[HSE06 ΔSCF on r2SCAN+rVV10 geometries] α-cristobalite SiO2(101) surface with 2.4 OSi(CH3)3 and 2.4 OH groups per nm², B atom (bonded to 3 Cl, and to O of the surface) of intact adsorbed BCl3, adsorbate coverage of 0.61 per nm² (remark: not checked against measurements; one of several forms of this termination; at best metastable, as a reacted form is lower): core-level B 1s binding-energy shift (relative to B bonded to 3 Cl in gaseous BCl3) = -1.69 eV
[HSE06 (relaxed in HSE06)] interstitial O in amorphous In-Ga-Zn oxide (In:Ga:Zn = 1:4:1), at a site where it rests at charge 0 as a peroxide ion, with O bonded to In at 2.19 Å, In at 2.19 Å, and O bonded to Ga at 1.87 Å, In at 2.27 Å (remark: a learned potential made the glass; not checked against measurements, and a related check on crystals missed; one site in one model; includes a lasting rearrangement of the glass; a lower form of another sort isn't counted): effective correlation energy U = -0.75 eV
[PBEsol] Al (space group Fm-3m), substitutional Ru on the Al site at the 1/2⟨110⟩ edge dislocation, dislocation with b = 1/2⟨110⟩ lying along ⟨112⟩ in the (111) slip plane, defect–image distance 9.8 Å along the line: distance from Ru to its nearest atom (at the core) = 2.6 Å, Löwdin charge of Ru (at the core) = 0.17 e, distance of its best site from the core's centre = 4.7 Å, excess Voronoi volume of its best site in the clean core = -1.9 %
[r2SCAN] aluminum at the coincidence-lattice interface of iridium (111) with the titanium-terminated (111) face of TiN, 1 solute per 1.02 nm², 16:13 surface unit cell match, twist angle 13.9°, TiN strain 0.8% and 0.8% (remark: not checked against measurements; an idealized interface, with no sites tried inside the TiN; the conductor would break within itself first): free-surface segregation energy from a substitutional site in bulk Ir (negative if bound) (solute on the Ir fracture surface) = -0.54 eV
[r2SCAN] polar orthorhombic (Pca21) ZrO2 with Ba on 6.25% of the cation sites and W on 6.25% of the cation sites, stress-free, one quasi-random Zr28Ba2W2O64 cell (remark: not checked against measurements; the polar phase is strongly distorted): mean optical permittivity = 5.03
[r2SCAN+rVV10] bare non-crystalline InGaZnO4, surface O atom (bonded to 2 Ga, and to Al of the adsorbate; 0.4 Å below the adsorbate-free surface's top heavy atom) beside intact adsorbed AlMe2Cl, adsorbate coverage of 0.86 per nm² (remark: one small patch, and a learned potential made the glass; at best metastable, as a reacted form is lower): shortest bond length O-Ga = 1.89 Å, longest bond length O-Ga = 1.90 Å, bond length O-Al (to the adsorbate) = 1.82 Å
[ωB97X-D3(BJ)] gaseous SiF(NH2)2⁻, singlet, anion of: diamidofluorosilicon: Si-F distance = 1.723 Å, Si-N distance (center to ligand) = 1.805 Å, F-Si-N angle = 99 degrees, N-Si-N angle = 97 degrees
[LAK + Boltzmann transport with a constant mean free path] Au2Lu (space group I4/mmm), geometry optimized at the r²SCAN level (remark: the same calculation in r2SCAN missed its lab check): ordinary weak-field Hall coefficient at 295 K (negative if electron-like) (field along a) = -1.81 ×10⁻¹⁰ m³/C, ordinary weak-field Hall coefficient at 295 K (negative if electron-like) (field along c) = 3.25 ×10⁻¹⁰ m³/C, ordinary weak-field Hall coefficient at 295 K (negative if electron-like) (averaged over directions) = -0.126 ×10⁻¹⁰ m³/C